[rVV10] HfCuSn (space group P63/mmc): mean density of states in a window of roughly ±0.2 eV centred on E_F = 0.356 states/eV per atom
[MACE-MPA-0 (machine-learned potential)] Mn5Ga (space group Cmmm), +1% biaxial strain in the (001) plane (remark: doubtful: it relaxed to a cell whose proportions differ from the given one's by over 8%): elastic strain energy = 1.887 meV/atom, average in-plane stress (tensile positive) = 2.487 GPa
[PBEsol] SrVSb2 (space group #166): net spin moment = 0.4 μ_B/atom
[AM05] Zn6GeO8 (space group Fm-3m), at 6 GPa: computed band-gap energy = 0.0 eV
[SCAN] Pt2CoRu5Al8 (space group #139), +2% isotropic strain within the (100) plane: mean density of states in a window of roughly ±0.4 eV centred on E_F = 0.449 states/eV per atom
[PBEsol] Sn2Ge5Se7 (space group #166): ΔE_f = -0.3 eV per atom
[PBEsol+D3(BJ)] SbI3Cl8 (space group #2) (remark: doubtful): harmonic average of the effective mass of holes over crystal directions = 3.167 m_0
[PBEsol] CrB (space group Cmcm), +4.5% shear strain between [001] and [100]: mean density of states in a window of roughly ±0.2 eV centred on E_F = 0.662 states/eV per atom, average Fermi velocity = 3.409 10⁵ m/s, elastic strain energy = 15.35 meV/atom, shearing stress (τ) = 13.42 GPa